additional calcium atom in the amorphous TiO2 matrix, midgap Fermi level / DD-PBE0 on r²SCAN geometries (remark: not checked against measurements; a learned potential made the glass) / energetically favored charge state: 2 e
CoSi2 (Fm-3m), cleavage through a sheet of Ti on Co sites in the (111) plane, fluorite-type structure, 2.05 Ti per nm² or 1 per 4 primitive cells of the plane, neutral cell, cut between atomic planes 1.53 Å apart, with Si outermost on both sides / r2SCAN / cleavage stress σ at an opening of 0.25 Å (unrelaxed): 25.5 GPa / cleavage stress σ at an opening of 0.45 Å (unrelaxed): 29.6 GPa / cleavage stress σ at an opening of 0.65 Å (unrelaxed): 27.0 GPa / cleavage stress σ at an opening of 0.9 Å (unrelaxed): 20.6 GPa / cleavage stress σ at an opening of 1.4 Å (unrelaxed): 7.87 GPa / cleavage stress σ at an opening of 2.2 Å (unrelaxed): 1.86 GPa
AlP (F-43m) with O replacing 1.56% of the P atoms (3.8×10²⁰ cm⁻³), without spin-orbit coupling, r2SCAN cell size and shape kept as before doping, periodically spaced neutral dopants, local point group 3m / LAK on r²SCAN geometries (remark: not checked against measurements) / magnetic moment per impurity atom: 1 Bohr magnetons / atom-resolved magnetic moment M(O): 0.07 Bohr magnetons / contribution of O's neighbours to the magnetic moment: 0.19 Bohr magnetons
the aqueous oxidation of the In-P bond of InCl2(H2O)-PH2 (a cluster model of InP) by Br2, 3 further explicit waters, etchant at 1 mol/L, multistep oxidation / r²SCAN-D4/SMD//B3LYP-D4 (remark: this method missed its lab check; rough, as its top isn't a saddle; the metal has fewer neighbors than in many solids, so may react far more easily than its film; the metal may hold too few waters; ωB97M-V's barriers on metals are below measured ones) / maximum Gibbs energy rise from the reactants or any minimum to a later transition state at 25 °C: 21.3 kJ/mol / log10(k_Eyring/s⁻¹) per bond at 25 °C with 1 mol/L etchant: 9.1
amorphous InGaZnO4, In atom (with a share of the trapped electrons; neighbours O at 2.16, 2.17, 2.24, 2.26 and 2.57 Å; nearest metal In at 2.80 Å; 1.91 Å from the defect) at an O vacancy with one H 2.3 Å away (charge -1; as H on metal; the missing O was bonded to 3 In and 1 Ga; the metals nearest to the vacant site are In at 1.9 Å, In at 1.9 Å, Ga at 2.1 Å, In at 2.6 Å and Ga at 3.6 Å) / LAK on r²SCAN geometries (remark: such values missed their lab check, which had only other elements; a learned potential made the glass; it may ionize in a larger cell; metals trap two of the electrons, and in HSE06 such forms are almost never as stable as charge +1) / nuclear quadrupole interaction constant C_Q(¹¹⁵In): -235 MHz / η_Q: 0.29
amorphous oxide with a metal composition of In:Ga:Zn = 1:3:6, Zn atom (neighbours O at 2.01, 2.02, 2.04 and 2.07 Å; H at 1.69 Å; nearest metal Ga at 2.76 Å; 1.69 Å from the defect) at interstitial H (charge -1; as H on metal; nearest metals Zn at 1.7 Å, Ga at 1.7 Å, Zn at 2.5 Å, Zn at 2.9 Å and Zn at 3.1 Å) / LAK ΔSCF on r²SCAN geometries (remark: not checked against measurements; a learned potential made the glass; usually not the lowest form at this charge; without the cell's charged background, about 0.2 eV higher per unit of positive charge) / core-electron binding energy shift ΔCEBE of Zn 2p from the Zn mean in the defect-free film: -0.30 eV
amorphous oxide with a metal composition of In:Ga:Zn = 2:3:1, O atom (bonded to 1 In and 2 Ga at 1.83 to 2.18 Å) (the higher in coupling of 2 such), defect-free, melt-quenched sample 7 / LAK on r²SCAN geometries (remark: such values missed their lab check; a learned potential made the glass) / oxygen-17 quadrupolar coupling C_Q: 3.80 MHz
activated complex in the gas-phase protolytic reaction between W(CH3O)Br4 and CH3OH that yields W(CH3O)2Br3 and HBr, reaction path with 2S+1 = 2 / ωB97X-D3(BJ) / forming H–Br bond length: 1.54 angstrom / Mayer bond order (MBO) of the H–Br bond being formed: 0.73